Calculated properties

| Compound | Space group | Theory | Result |
|---|---|---|---|
| CuGe6Te7 | R3 | r²SCAN+rVV10 | cell volume per atom 26.9 Å³/atom |
| Ca4LaAsTe4 | I4/m | r²SCAN+rVV10 | enthalpy of formation -1.86 eV/atom |
| monoclinic K2Y2Sc10Ge3S12 | C2/m, no. 12 | r²SCAN | enthalpy of formation -1.91 eV/atom |
| triclinic NaSiSe2 | P-1, no. 2 | r²SCAN+rVV10 | enthalpy of formation -0.86 eV/atom |
| rhombohedral Rb2ScInSe4 | R-3m, no. 166 | r²SCAN | mass density 4.75 g/cm³; energy relative to competing phases 51 meV atom⁻¹; atomization energy per atom 3.69 eV/atom |
| trigonal Ni17Cd6Sn3 | P-3, no. 147 | r²SCAN | cell volume per atom 13.8 Å³/atom |
| tetragonal In2GaAlAs4 | I-4, no. 82 | an optimally tuned hybrid with spin-orbit coupling | calculated bandgap 1.13 eV |
| cubic Sc4C3 | I-43d, no. 220 | r²SCAN | enthalpy of formation -0.64 eV/atom |